NiPt$_{3}$RhW(010) surface [Cmcm], 14.0 Å slab by HSE06 -> calculated electronic band gap 0.0 eV
Zn$_{2}$CdTe$_{3}$(100) surface [Cmc2$_{1}$], 19.7 Å slab by HSE06 -> calculated electronic band gap 2.3 eV
L21 InPd$_{2}$Gd(110) surface, 4.8 Å slab by HSE06 -> calculated electronic band gap 0.0 eV
AgPdLa$_{2}$Ge$_{2}$(11$\bar{2}$0) surface [P$\bar{6}$m2], 6.6 Å slab by HISS -> calculated electronic band gap 0.0 eV
Nb$_{12}$Ti$_{2}$Ta [I4/m] by HSE03 -> calculated electronic band gap 0.0 eV
MgTl2SiTe2Se2 [C2, monoclinic] by PBEsol -> calculated electronic band gap 0.4 eV
Cu$_{5}$HfSc$_{4}$(110) surface [P4/mmm], 9.0 Å slab by HSE06 -> calculated electronic band gap 0.0 eV
ordered ScSbS$_{1.5}$Te$_{1.5}$ [Pm] by sX-LDA -> calculated electronic band gap 0.4 eV
VO [P4/nmm], (001) surface, 4.5 Å film by HSE06 -> calculated electronic band gap 0.0 eV
Sc$_{2}$SbS(10$\bar{1}$0) surface [R$\bar{3}$m], 9.9 Å slab by HSE06 -> calculated electronic band gap 0.0 eV
monoclinic GeO2 [P21/c], (001) surface, 7.0 Å film by HISS -> calculated electronic band gap 5.2 eV [experiment: bulk GeO2 (rutile, P42/mnm): band gap = 4.68 eV]
Ra$_{3}$BaTe$_{4}$ [Pm$\bar{3}$m] by HSEsol+SOC -> calculated electronic band gap 2.0 eV
SnCo$_{3}$Nb$_{2}$, film with its surfaces parallel to the (10$\bar{1}$0) planes, slab thickness of about 9 Å, surface indexed in the ordered cell by HSE06 -> calculated electronic band gap 0.0 eV
Ti2NbCN2 [I4mm], (100) surface, 4.6 Å film by HSE06 -> calculated electronic band gap 0.0 eV
SnCdPb$_{2}$Te$_{4}$ [P4mm] by HSE06 -> calculated electronic band gap 0.0 eV
PtLa$_{3}$Te$_{2}$, film with its surfaces parallel to the (100) planes, slab thickness of about 9 Å, surface indexed in the ordered cell by r2SCAN -> calculated electronic band gap 0.0 eV
PdCo$_{4}$Sc$_{5}$ [P4/mmm] by HSE06 -> calculated electronic band gap 0.0 eV
ordered Mn$_{2}$Ga$_{0.5}$Al$_{2.5}$(100) surface [C2/m], 11.8 Å slab by HSE06 -> calculated electronic band gap 0.0 eV
Ga2Al3P5 [R3m], (11-20) surface, 5.8 Å film by HSE06 -> calculated electronic band gap 1.2 eV
Mn$_{2}$HfP$_{2}$(100) surface [I4/mmm], 3.8 Å slab by r²SCAN+rVV10 -> calculated electronic band gap 0.0 eV
In$_{2}$Au$_{3}$Pd$_{2}$(100) surface [C2/m], 8.6 Å slab by PBEsol -> calculated electronic band gap 0.0 eV
Hg$_{2}$U(10$\bar{1}$0) surface [P6/mmm], 8.8 Å slab by HSEsol -> calculated electronic band gap 0.0 eV
W$_{2}$O$_{3}$I$_{4}$ [C2/m], atomically thin sheet, 2 ML by rVV10 -> calculated electronic band gap 0.0 eV
MgCd3SeSTe2 [Cm] by HSE06 -> calculated electronic band gap 1.7 eV